First-principles data

- Li3Cl2I (space group I4/mmm), (110) surface, 5.5 Å film: r2SCAN meta-GGA surface energy 0.05 J/m2
- Ge5Si7 (space group Cm), Vac_Ge⁰ defect (site 2 of 5), in the germanium-rich limit, using a cell of 36 atoms: SevenNet-l3i5 (machine-learned potential) defect formation energy 2.56 eV
- VSi2, (0001) film, slab thickness of about 10 Å: DFT (PBEsol) net moment 0.19 μB/atom
- InGaS2 (space group P-3m1), sheet, 3 layers: PBEsol+D3 (remark: doubtful) electron affinity 4.18 eV